{"compound": "reaction in which HO2⁻ in water oxidizes the silicon–silicon bond of the Si model cluster Si(SiH3)2(OH)-SiH3", "system": "1 M etchant, +4 explicit H2O, multi-step oxidation", "method": "LC-ωPBE-D3(BJ)/SMD//B3LYP-D4", "remark": "this method missed its lab check; the change with temperature is unreliable", "common logarithm of the transition-state theory (TST) rate per bond per second in 1 molar etchant at 80 °C": 3.8}
{"compound": "isolated neutral Li–Se atom pair", "system": "classical trajectories on the repulsive branch of the lowest potential curve found, at the stated c.m. energy", "method": "scalar-relativistic PBE0", "remark": "not checked against measurements", "σ_MT(E = 100 eV) [Å²]": 1.76, "σ_MT(E = 300 eV) [Å²]": 0.902, "σ_MT(E = 1000 eV) [Å²]": 0.359, "σ_MT(E = 3000 eV) [Å²]": 0.134}
{"compound": "InGaZnO4 (amorphous, quench rate = 3 K/ps)", "system": "O atom (bonded to 2 Ga and 2 Zn; 3.39 Å from the defect) at an O vacancy holding one H (charge +1; as H on metal; the missing O was bonded to 2 In and 1 Ga; nearest metals Ga at 1.8 Å, In at 2.0 Å, In at 2.4 Å, Zn at 3.2 Å and Zn at 3.3 Å)", "method": "DFT (r2SCAN)", "remark": "not checked against measurements; a learned potential made the glass; without the cell's charged background, about 0.2 eV higher per unit of positive charge; with the core hole its sign may differ", "ΔE_B(O 1s, initial state) with respect to the pristine-film O average [eV]": 0.68, "initial-state O 1s core-level shift (CLS) from the same atom's binding energy in the pristine structure [eV]": 0.09}
{"compound": "bare Co(0001)", "system": "surface Co atom (bonded to 9 Co, and to N of the adsorbate; 0.1 Å above the adsorbate-free surface's top heavy atom) beside intact adsorbed aniline, coverage 1.19 per nm²", "method": "r2SCAN ΔSCF on r2SCAN+rVV10 geometries", "remark": "its lab check passed, but had no case like this; its calibration, in a metal, may not carry over; about the mean of a spin-split line", "Co 2p3/2 core-level binding energy relative to E_F (calibrated against one experimental peak) [eV]": 778.33}
{"compound": "conversion of H2O and GeCl3(OGeH3) to GeH3(OH) and GeCl3(OH) in an aqueous medium", "system": "undissociated species, c = 1 mol/L, pure H2O as implicit solvent only", "method": "LC-ωPBE-D3(BJ)/SMD//B3LYP-D4", "remark": "checked against only a few measurements", "Δ_rG(25 °C) [kJ/mol]": 5.3}
{"compound": "F2 adsorbed on the amorphous Al2O3 surface carrying 7.2 OH per square nanometre", "system": "0.90 intact molecules per nm²", "method": "ωB97M-V//r2SCAN+rVV10", "remark": "not checked against measurements; one small patch, and a learned potential made the glass; the surface is metastable, as it has a lower form; at best metastable, as a reacted form is lower in r2SCAN+rVV10", "adsorption energy, defined as E(adsorbate/surface) − E(surface) − E(free adsorbate) [eV]": 0.27}
{"compound": "aqueous cleavage of the Si-O bond of Si(OH)3-OPO(OH)2 (a cluster model of phosphosilicate glass) by water (helped by H3PO4)", "system": "with 3 extra explicit water molecules and 1 M etchant, via an associative route", "method": "B3LYP-D4/C-PCM", "remark": "this method missed its lab check", "free energy difference at 25 °C between the two points that fix the ωB97M-V barrier (upper minus lower) [kJ/mol]": 66.5}
{"compound": "wurtzite GaN", "space_group": "P63mc", "system": "Ge on Ga's site next to a vacancy of Ga, in the lowest form on its migration path", "method": "DFT-PBEsol", "remark": "a rival form or path lies close; not checked against measurements", "lowest eigenvalue of the elastic dipole tensor in charge state -2, with the Fermi level at the VBM (positive for lattice expansion) [eV]": -0.1, "intermediate principal value of the elastic dipole tensor (positive = expansive) for charge state -2, Fermi level at the VBM [eV]": 0.2, "largest principal value of the elastic dipole tensor in charge state -2 with the Fermi level at the VBM (positive for lattice expansion) [eV]": 4.7}
{"compound": "gas-phase dissociative ionization e⁻ + ZnMe(vinyl) → ZnMe⁺ + C2H3 + 2 e⁻", "method": "CCSD(T)//ωB97X-D3(BJ)", "remark": "not checked against measurements", "thermochemical reaction threshold ΔE(0 K) [eV]": 10.84}
{"compound": "clean Cu(111)", "system": "reaction Ru(tmm)(CO)3 → Ru(tmm)(CO)2* + CO* (Ru(tmm)(CO)3 = tricarbonyl(trimethylenemethane)ruthenium) at a full inhibitor layer of benzenethiol (bound by PhSH → C6H5S* + ½ H2; 5.4 per nm²), less one molecule per cell,, 1.48 nm² surface unit cell, gas-phase pressure of 10 Pa", "method": "transition-state theory on r2SCAN+rVV10", "remark": "not checked against measurements; a higher saddle may lie on the way; a lower path may exist; the inhibitors move aside, over an unknown barrier; the product can fall back, so it assumes a further step that takes 1 s; with estimated vibrations", "common logarithm of the net per-site reaction rate in s⁻¹ at 150 °C, competition from other reactions ignored": -46.1, "common logarithm of the net per-site reaction rate in s⁻¹ at 250 °C, competition from other reactions ignored": -39.8, "common logarithm of the net per-site reaction rate in s⁻¹ at 350 °C, competition from other reactions ignored": -35.5}
{"compound": "non-crystalline In–Ga–Zn oxide with [In]:[Ga]:[Zn] = 2:3:1", "system": "Ga atom (bonded to 4 O; 3.40 Å from the defect) at interstitial H (charge +1; as a hydroxyl; nearest metals In at 2.7 Å, In at 2.8 Å, In at 2.9 Å, In at 2.9 Å and In at 3.0 Å)", "method": "DFT (r2SCAN)", "remark": "such values missed their lab check; a learned potential made the glass", "⁷¹Ga C_Q [MHz]": -16.4, "electric-field-gradient (EFG) asymmetry η": 0.76}
{"compound": "gas-phase reaction GeCpCl3 → GeCpCl2 + Cl", "method": "ωB97M(2)//PBE0-D3(BJ)", "bond strength as the dissociation enthalpy at T = 298 K [kJ/mol]": 389.7}
{"compound": "WCl4⁺ formation from gas-phase WHCl4 (e⁻ + WHCl4 → WCl4⁺ + H + 2e⁻)", "method": "PBE0-D3(BJ)//ωB97X-D3(BJ)", "remark": "not checked against measurements", "thermochemical reaction threshold ΔE(0 K) [eV]": 9.93}
{"compound": "Au", "space_group": "Fm-3m", "system": "CTB on (111), ε_zz = +3% (z ∥ plane normal), enthalpy at the corresponding fixed σ_zz", "method": "RPBE on r2SCAN geometries", "remark": "not checked against measurements", "fault energy per unit area [mJ/m²]": 3.7}
{"compound": "dissociation of adsorbed CH3CH2OH into adsorbed CH3CH2O and H on Ru(0001) at an EtCp precoverage of 1.9 nm⁻²", "system": "surface cell area 1.59 nm²", "method": "r2SCAN+rVV10//rev-vdW-DF2", "remark": "not checked against measurements", "surface reaction energy ΔE, each adsorbate in its own cell [eV]": -0.79}
{"compound": "the gas-phase dissociative ionization e⁻ + SiH2Ph → SiH2 + Ph⁺ + 2 e⁻", "method": "ωB97M-V//ωB97X-D3(BJ)", "remark": "not checked against measurements", "thermochemical reaction threshold ΔE(0 K) [eV]": 11.23}
{"compound": "wurtzite ZnO with 4.17% Mg on the cation sublattice", "system": "zero pressure, one Zn46Mg2O48 SQS, single-domain state", "method": "r2SCAN+rVV10", "remark": "not checked against measurements", "e33 piezoelectric coefficient [C m⁻²]": 1.34, "e31 piezoelectric coefficient [C m⁻²]": -0.67, "e15 piezoelectric coefficient [C m⁻²]": -0.52, "effective thin-film piezoelectric coefficient e31,f [C m⁻²]": -1.38}
{"compound": "Si(100)-(2×1), with one Cl on each dimer atom", "system": "band of the Si-Cl stretch of Cl bonded to Si (mixed with the motion of the slab's own bonds; the lower in wavenumber of 2 such; 7 modes per cell), 1.2 nm² cell", "method": "rev-vdW-DF2", "remark": "not checked against measurements", "absolute IR intensity A per cell (E-field perpendicular to the surface) [km/mol]": 0.0}
{"compound": "Si atom at an interstitial site inside a suspended 2H-WS2 monolayer", "method": "dielectric-dependent range-separated hybrid r2SCAN", "ground-state charge for electron chemical potential at midgap [e]": 0.00, "most positive stable charge state [e]": 1, "stable charge state, min. [e]": -1}
{"compound": "gas-phase protolysis CuCl + (CH3)3CNH2 → Cu((CH3)3CNH) + HCl", "method": "collision-limit rate theory on CCSD(T)//ωB97X-D3(BJ)", "remark": "the same calculation in ωB97M-V missed its lab check on rates; no saddle was found, and the real rate may be far lower; the pair may be trapped as a complex", "upper bound on log10(k_∞/cm³ molecule⁻¹ s⁻¹) at 100 °C": -27.1, "upper bound on log10(k_∞/cm³ molecule⁻¹ s⁻¹) at 200 °C": -23.4, "upper bound on log10(k_∞/cm³ molecule⁻¹ s⁻¹) at 300 °C": -20.9, "upper bound on log10(k_∞/cm³ molecule⁻¹ s⁻¹) at 400 °C": -19.2}
{"compound": "HfZrO4", "space_group": "P-1", "system": "Na on Hf's site, an ordered alloy", "method": "hybrid DFT (HSE06)", "nearest-neighbour Na–O distance, charge state +1 [Å]": 2.05, "Na dopant offset from the lattice site at q = +1 [Å]": 0.67, "nearest-neighbour Na–O distance, charge state 0 [Å]": 2.15, "Na dopant offset from the lattice site at q = 0 [Å]": 0.27, "nearest-neighbour Na–O distance, charge state -1 [Å]": 2.20, "Na dopant offset from the lattice site at q = -1 [Å]": 0.17}
{"compound": "otherwise clean Si0.75Ge0.25(001)-(2×1) strained to the Si lattice constant (−1.0%)", "system": "reaction Cl* + H* → HCl(g) (recombinative desorption) at neighbouring atoms of two dimers in one row (Si-Cl and Ge-H), 2.36 nm² surface cell", "method": "rev-vdW-DF2//r2SCAN+rVV10", "remark": "not checked against measurements; one random arrangement of the alloy", "ΔE to the non-interacting products (reaction energy) [eV]": 1.88}
{"compound": "otherwise H-covered Ge(001)-2×1", "system": "reaction Ga(CH3)2* + H* → GaCH3* + CH4(g) (elimination from an adsorbed fragment; the group's CH3 leaves with the other site's H) at neighbouring atoms of two dimers in one row (Ge-Ga(CH3)2 and Ge-H), 2.56 nm² cell", "method": "transition-state theory on rev-vdW-DF2//r2SCAN+rVV10", "remark": "not checked against measurements", "lg(k/s⁻¹) at 300 °C": 0.3, "lg(k/s⁻¹) at 400 °C": 2.1, "lg(k/s⁻¹) at 500 °C": 3.5}
{"compound": "In4AsP3", "space_group": "P-43m", "system": "interstitial C, an ordered alloy", "method": "r2SCAN+rVV10 with HSE06 band edges", "remark": "a lower state may be missing", "(1+/0) defect level above the top of the valence band [eV]": 0.54, "donor ionization energy (1+/0) [eV]": 0.60}